First-principles data

According to r2SCAN+rVV10, monoclinic digallium pentatelluride (C2/m, no. 12) has a volume of 32.2 Å^3/atom.